{"formula": "Li4BaSe3", "sg": "R-3m", "xc": "r²SCAN+rVV10", "atomic volume [Å³ per atom]": 22.4}
{"formula": "Ba3HfTa2S9", "sg": "P6_3/mmc, #194", "case": "(10-10) facet", "xc": "DFT (r2SCAN)", "remark": "perhaps lowered by a distortion", "surface formation energy [J m⁻²]": 0.91}
{"formula": "MoRe3Os4", "sg": "Pmm2", "xc": "DFT (r2SCAN)", "atomic volume [Å³ per atom]": 14.4}
{"formula": "KBiTi2O6", "sg": "I4mm, #107", "xc": "DFT (r2SCAN)", "calculated density [g/cc]": 5.61, "energy above the lowest-energy combination of other phases [meV/atom]": 26, "atomisation energy per atom [eV atom⁻¹]": 5.61, "expt.": "K0.5Bi0.5TiO3 (alloy, tetragonal, P4mm): density 5.77 g/cm³ (ceramic, 298 K, X-ray density, powder XRD Rietveld)"}
{"formula": "Ta3Nb", "sg": "Pm-3n, #223", "case": "(210) facet", "xc": "DFT (r2SCAN)", "E_vac − E_F [eV]": 3.96}
{"formula": "Cd3In", "sg": "Pm-3m, #221", "xc": "r²SCAN+rVV10", "current spin polarization (I_maj − I_min)/(I_maj + I_min) [%]": 0.00, "rms electron velocity at the Fermi level [10⁵ m/s]": 15.83, "minimum plasma energy ħω_p over all directions [eV]": 9.67, "ρ_0λ [10⁻¹⁶ Ω m²]": 8.5, "ρλ figure of merit along the optimum axis [10⁻¹⁶ Ω m²]": 8.5, "resistivity × electron MFP, worst axis [10⁻¹⁶ Ω m²]": 8.5}
{"formula": "GdAuO3", "sg": "Pnma, #62", "xc": "hybrid DFT (HSE06)", "calculated smallest direct band-gap energy E_g,dir [eV]": 2.84, "calculated E_gap with SO coupling [eV]": 2.74}
{"formula": "Cu2ZnSiTe4", "sg": "I-4", "case": "temperature: 600, bands: hse06, carriers: holes, doping: 19", "xc": "strained cells' levels (r²SCAN, without spin-orbit coupling)", "DP constant for holes [eV]": 2.0}
{"formula": "BaLa4Si3O13", "sg": "P63", "xc": "DFT (r2SCAN)", "atomic volume [Å³ per atom]": 14.5}
{"formula": "Ca4ZrN3", "sg": "P21/m", "case": "anion: N", "xc": "DFT (r2SCAN)", "ΔE_hydrolysis (to NH3) [eV per H₂O]": -4.56}
{"formula": "Cr2O3F", "sg": "Pmn21", "xc": "DFT (r2SCAN)", "incompressibility [GPa]": 208}
{"formula": "NaLuFeH6", "sg": "F-43m, #216", "case": "temperature: 300, mass of: Na, mass: 6.9", "xc": "Boltzmann equation in PET-MAD, on a structure that the potential relaxed and DFT didn't, with Na's mass set to 6.9", "average lattice thermal conductivity at 300 K from the Boltzmann transport equation (machine-learned potential, mass of one element changed) [W/(m·K)]": 14.16, "largest principal value of the MLIP-BTE lattice thermal conductivity tensor at 300 K after mass substitution on one element [W/(m·K)]": 14.16, "lattice thermal conductivity along the least conductive direction at 300 K (BTE, machine-learned potential, atomic mass of one element changed) [W/(m·K)]": 14.16, "lattice thermal conductivity anisotropy ratio κ_max/κ_min at 300 K (BTE, machine-learned potential, one element's mass changed)": 1.00, "average κ_L at 300 K without isotope scattering (MLIP, BTE, one element's mass altered) [W/(m·K)]": 14.22, "MLIP-BTE average phonon linewidth normalized by frequency at 300 K with mass substitution on one element [%]": 1.90}
{"formula": "BaPdF4", "sg": "P4/mbm, #127", "xc": "r²SCAN+rVV10", "calculated density [g/cc]": 5.20, "energy above the lowest-energy combination of other phases [meV/atom]": 22, "atomisation energy per atom [eV atom⁻¹]": 4.50, "expt.": "BaPdF4 (KBrF4 type, I4/mcm): density 5.17 g/cm³ (pycnometry)"}
{"formula": "MgNi9Ge2AsO16", "sg": "R-3m, #166", "xc": "r²SCAN+U", "atomic volume [Å³ per atom]": 10.0}
{"formula": "La2MgO4", "sg": "Pbam, #55", "xc": "DFT (r2SCAN)", "heat of formation [eV atom⁻¹]": -3.29}
{"formula": "NaGeB3", "sg": "Pa-3, #205", "xc": "DFT (r2SCAN)", "atomic volume [Å³ per atom]": 12.2}
{"formula": "Ti2Cu2Be15", "sg": "R-3m, #166", "xc": "DFT (r2SCAN)", "heat of formation [eV atom⁻¹]": -0.20}
{"formula": "RbTlGa2Te3", "sg": "P2/m, #10", "xc": "r²SCAN+rVV10", "magnetic moment [μ_B/atom]": 0.00}
{"formula": "Sc2HfPt3", "sg": "Cmcm, #63", "xc": "DFT (r2SCAN)", "calculated density [g/cc]": 12.68, "energy above the lowest-energy combination of other phases [meV/atom]": 26, "atomisation energy per atom [eV atom⁻¹]": 6.50, "N(E_F) [per eV per atom]": 0.60}
{"formula": "AlGeP", "sg": "P3m1, #156", "case": "temperature: 300", "xc": "Boltzmann equation in PET-MAD, on a structure that the potential relaxed and DFT didn't", "mean lattice thermal conductivity κ_L at 300 K (BTE, machine learning potential) [W/(m·K)]": 40.62, "MLIP-BTE lattice thermal conductivity κ_L in the best-conducting direction at 300 K [W/(m·K)]": 48.25, "lowest principal lattice thermal conductivity (LTC) at 300 K from a phonon BTE calculation with a machine learning potential (MLP) [W/(m·K)]": 25.38, "lattice thermal conductivity anisotropy ratio κ_max/κ_min at 300 K (BTE, machine-learned potential)": 1.90, "Tr(κ_L)/3 of the isotope-pure crystal at 300 K from the phonon Boltzmann equation with an ML interatomic potential [W/(m·K)]": 43.57, "mean ratio of phonon linewidth to phonon frequency at 300 K from the Boltzmann equation with MLIP force constants [%]": 0.38}
{"formula": "PtHfO4", "sg": "Cmmm, #65", "xc": "an optimally tuned hybrid (PBE-based, with a spin-orbit correction)", "calculated optimally tuned hybrid-functional separation between the lowest direct gap and the fundamental gap [eV]": 0.03}
{"formula": "Sn3TeSe2", "sg": "Pnma, #62", "xc": "r²SCAN+rVV10", "heat of formation [eV atom⁻¹]": -0.40}
{"formula": "GaAl(BO3)2", "sg": "R-3, #148", "case": "temperature: 300, grain: 20", "xc": "Boltzmann equation in r²SCAN", "lattice thermal conductivity (κ_xx + κ_yy + κ_zz)/3 at 300 K (r2SCAN, BTE) [W/(m·K)]": 20.83, "smallest eigenvalue of the κ_L tensor at 300 K (r2SCAN-BTE) [W/(m·K)]": 19.68, "anisotropy factor κ_lat(max)/κ_lat(min) at T = 300 K from the BTE with the r2SCAN meta-GGA": 1.09, "mean phonon Γ/ω at 300 K (r2SCAN BTE) [%]": 0.82, "fraction of the phonon thermal conductivity carried by interband tunneling at 300 K (r2SCAN BTE) [%]": 1.65, "r²SCAN κ_l,avg at T = 300 K and grain size d = 20 nm [W/(m·K)]": 7.6}
{"formula": "Cu3Be", "sg": "P4/mmm, #123", "xc": "DFT (r2SCAN)", "current spin polarization (I_maj − I_min)/(I_maj + I_min) [%]": 0.00, "minimum plasma energy ħω_p over all directions [eV]": 8.45, "highest Drude plasma frequency along any direction [eV]": 8.48, "ρ_0λ [10⁻¹⁶ Ω m²]": 7.2, "ρλ figure of merit along the optimum axis [10⁻¹⁶ Ω m²]": 7.0, "resistivity × electron MFP, worst axis [10⁻¹⁶ Ω m²]": 7.7}